## isolated neutral Ar–Fe diatomic system, vs. Ecm, classical scattering on the repulsive part of V(r), lowest state found
scalar-relativistic ωB97M-V results
remark: not checked against measurements
momentum-transport cross section for collisions at 100 eV: 3.13 Å²
momentum-transport cross section for collisions at 300 eV: 1.81 Å²
momentum-transport cross section for collisions at 1000 eV: 0.950 Å²
momentum-transport cross section for collisions at 3000 eV: 0.448 Å²

## m-HfO2 (space group P21/c) with substitutional La at 3.12% and Sc at 3.12% of cation sites plus charge-compensating vacancies at 1.56% of O sites, 0 GPa, Hf30LaScO63 quasirandom supercell, single configuration
DFT (PBEsol) results
remark: not checked against measurements
direction-averaged optical permittivity: 4.94

## zinc-blende Ge0.5Si0.5 (F-43m, no. 216), Li_i defect, ordered model, q = +1, without phonon-carrier scattering
r²SCAN + T-matrix and Boltzmann transport results
remark: this method missed its lab check on dopants that give free carriers; the real, disordered material conducts heat much less well
lattice heat conductivity for 1 × 10¹⁷ defects per cubic centimetre at 300 K: 128 W/(m·K)
κph (T = 300 K, n_def = 1 × 10¹⁸ cm⁻³): 127 W/(m·K)
κ_lat(300 K) at a defect concentration of 1×10¹⁹ cm⁻³: 125 W/(m·K)
lattice thermal conductivity (LTC) with 1 × 10^20 defects/cm^3 at T = 300 K: 107 W/(m·K)
κL at 300 K with 1 × 10²¹ defects/cm³: 64.7 W/(m·K)

## CuCl2(001) surface, reaction Cu(CO)* + CO(g) → Cu(CO)2* at a top Cu atom (originally bonded to 4 Cl), 1.67 nm² supercell
rev-vdW-DF2//r²SCAN+rVV10 results
remark: not checked against measurements; a lower magnetic state may exist; an electron also moves, which the equation doesn't show; its electronic state is in doubt
ΔE of ligand uptake: -0.25 eV